Calculations on a lanthanum–lutetium defect pair ($\mathrm{La_{Hf}}$–$\mathrm{Lu_{Hf}}$) in monoclinic HfO$_{2}$ (charge -1, spin 1/2, about C1 symmetry, nucleus: Lu with 7 O at 2.13 to 2.47 Å, part of the defect, 2.14 Å from the atom with the most spin) with hybrid DFT (HSE06) (remark: this charge is never the stable one; the isotropic part lacks core polarization) yield a ¹⁷⁵Lu hyperfine tensor principal value of least absolute size of -50.0 MHz, a principal ¹⁷⁵Lu hyperfine value (middle in size) of -58.7 MHz and a principal ¹⁷⁵Lu hyperfine value (largest in size) of -61.2 MHz.